Compound & Symmetry & Case & Functional & Remark & Result \\
\hline
wurtzite cadmium selenide & P6$_3$mc & (11-20) face, film 4.3 angstroms in thickness & PBEsol+D3(BJ) & doubtful: it includes the strain energy of another functional's geometry & γ$_{surf}$ 0.54 J m-2 \\
TiMoN & I4$_1$md & (110) face, film 4.4 angstroms in thickness & r2SCAN+D3(BJ) & - & electron work function 3.61 eV \\
ordered Hf$_{0.5}$Zr$_{0.5}$O$_2$ & Pc & - & PBE & - & mean atomic volume 11.4 Å³ per atom \\
spinel cadmium aluminate & - & neutral Al vacancy, 28-atom simulation cell & LDA & - & total spin magnetic moment of the cell 3 Bohr magnetons; highest spin moment of any atom 0.263 Bohr magnetons \\